Computed values

According to DFT (r2SCAN), a (110)-oriented surface of CoNiCu3Al5 intermetallic (P4mm, no. 99) (t_film = 8.2 Å) (remark: doubtful) has an electron work function of 4.74 eV.

At the HSEsol+SOC level, a (110) film of Sc3BC3 (about 12 Å thick (on the ordered crystal's own axes), with Zr for the outermost Sc) shows an electron work function of 3.54 eV.

At the DFT (r2SCAN) level, a (100)-oriented surface of Hf2PdCu2 intermetallic (P4/mbm, no. 127) (t_film = 6.8 Å) shows an electron work function of 3.83 eV.

According to rMS-RPBEl, a (001)-oriented surface of Ta6Cr5Mn intermetallic (Immm, no. 71) (t_film = 19.4 Å) has an electron work function of 4.56 eV.

According to DFT (r2SCAN), a (010)-oriented surface of YIrGe (yttrium iridium germanide) (Pnma, no. 62) (t_film = 4.3 Å) has an electron work function of 3.16 eV.

According to hybrid DFT (HSE06), the (100) surface of AuAgIn (P4/nmm) (8.9 Å film) (remark: doubtful) has an electron work function of 4.21 eV.

According to DFT (PBEsol), the (101) surface of PuTe2 (P4/nmm) (7.8 Å film) has an electron work function of 4.93 eV.

According to WC, the (001) surface of VOF (P41212) (6.1 Å film) (remark: doubtful) has an electron work function of 3.92 eV.

At the DFT (r2SCAN) level, a (110)-oriented surface of Cr3Si4 (chromium silicide) (I4/mmm, no. 139) (t_film = 6.4 Å) shows an electron work function of 4.52 eV.

According to DFT (PBEsol), a (110)-oriented surface of BaY4In5 intermetallic (P4/mmm, no. 123) (t_film = 8.0 Å) has an electron work function of 3.57 eV.

At the DFT (r2SCAN) level, a (100)-oriented surface of MoPt3 intermetallic (I4/mmm, no. 139) (t_film = 5.8 Å) shows an electron work function of 5.21 eV.

According to DFT (r2SCAN), a (001)-oriented surface of La4Y4Sc intermetallic (I4/mmm, no. 139) (t_film = 10.1 Å) has an electron work function of 2.71 eV.